DFT results

Within BEEF-vdW on rev-vdW-DF2 geometries, an ordered monolayer of the phosphonic acid C18H39O3P (R-PO(OH)2 → RPO3H* + H*, R = octadecyl, H* on a surface anion) on clean (10-10) facet of GaN (3.04 molecules/nm², 1 per cell) (remark: not checked against measurements; protons moved, so the layer isn't quite the equation's product) is found to have a grafting energy per molecule from the vapour onto the ungrafted surface (favourable when negative) of -5.94 eV.

Within optB88-vdW on rev-vdW-DF2 geometries, an ordered monolayer of the carboxylic acid C5H10O2 (R-COOH → RCOO* + H*, R = butyl, H* on a surface anion) on adsorbate-free wurtzite-structure ZnO(10-10) (4.47 molecules/nm², 3 per cell) (remark: not checked against measurements) is found to have a grafting energy per molecule from the vapour onto the ungrafted surface (favourable when negative) of -2.47 eV.